First-principles data

[r²SCAN + SOC + Boltzmann transport with a constant relaxation time] LuNiGe (space group Pnma, no. 62), DFT-r2SCAN optimised structure, b0 < a0 < c0 (remark: the same calculation in r2SCAN missed its lab check on Hall coefficients for a constant mean free path; so anisotropic that a polycrystal's value can lie far from the mean): ordinary Hall coefficient R0 at 295 K in a weak field parallel to a (negative for electron-like carriers) = 5.91 ×10⁻¹⁰ m³/C, low-field ordinary Hall constant at 295 K for a field applied along the b direction (positive if hole-like) = 0.745 ×10⁻¹⁰ m³/C, low-field ordinary Hall coefficient RH at 295 K for B ∥ c = 2.82 ×10⁻¹⁰ m³/C, low-field ordinary Hall constant at 295 K, averaged over field directions (positive if hole-like) = 3.16 ×10⁻¹⁰ m³/C
[ωB97M-V without VV10//ωB97X-D3(BJ)] gaseous Mo(NtBu)Br, name: bromo(tert-butylimido)molybdenum (remark: not checked against measurements): isotropic static electronic polarizability = 19.6 Å³